Ni7CoSi8 (No. 2), (02-1) face, no spin by DFT-r2SCAN → surface energy 2.05 J/m2
Bi3Au5ReSb3As6 (No. 147), (11-21) face by DFT-r2SCAN (remark: perhaps lowered by a distortion) → surface energy 0.47 J/m2
double perovskite NbAlSr2O6 by DD-r2SCANH with spin-orbit coupling → excess of the least direct gap over the band gap by DD-r2SCANH 0.00 eV
Sn12Cd6AuMg6P23 (No. 1) by HSEsol → computed band gap 1.25 eV
AcTaO4 (Cmc21) by DFT-HSE06 → volume 14.2 Å³/atom
CuPt2Ru2IrO12 (Cmmm) by DFT-r2SCAN → largest atomic moment 0.69 μB, magnetisation 0.00 T, size of the spin polarisation at Fermi level 0.00 %, lead of parallel spins over the best other order -16 meV per magnetic atom
HfTa2N2 (R-3m) by DFT-r2SCAN → formation energy -1.29 eV/atom
ZnCuBa3Li3Ge2SiS12 (No. 1), P substitutional on S by the study of a defect (r2SCAN, along one configuration coordinate) → defect's Huang-Rhys factor 10.1
KB5C (No. 99) by DD-r2SCANH → computed band gap 1.92 eV
Fe3Mn3As2P (No. 189) by DFT-r2SCAN → magnetic moment 1.56 μB/atom
Hf2BAsO8 (No. 5) by DFT-r2SCAN → computed least direct gap 3.51 eV
Au2Cr3Si6 (No. 71) by DFT-r2SCAN → density 8.17 g/cm³, cohesive energy 4.21 eV/atom, states at Fermi level 0.301 per eV per atom
Mn2GeSi4O12 (No. 2) by r2SCAN+U+rVV10 → computed least direct gap 2.94 eV
FeSnB2O6 (No. 148) by r2SCAN+U → bulk modulus 162 GPa
SrCaNi4 (F-43m) by DFT-r2SCAN → shear modulus 37 GPa, Young's modulus 97 GPa
Zn2Ge3As2Te (No. 115) by r2SCAN+rVV10 → shear modulus 38 GPa, Young's modulus 96 GPa